Computed values

Calculations on titanium incorporated on the hafnium sublattice adjacent to fluorine at an interstitial site in m-hafnium oxide (charge -2, spin 1/2, about C1 symmetry, nucleus: Hf with 7 O at 2.06 to 2.24 Å, 3.37 Å from the atom with the most spin) with PBEsol on HSE06 geometries (remark: hardly checked against measurements for such a metal; the isotropic part lacks core polarization) yield an isotropic ¹⁷⁷Hf hyperfine coupling a of 11.6 MHz and an axial ¹⁷⁷Hf hyperfine coupling b (A∥ = a + 2b) of -0.30 MHz.